DFT results

[HISS] tetragonal Sn4PSe3(100) (space group I4/mmm, tetragonal), slab thickness = 5.8 Å: calculated band gap = 0.0 eV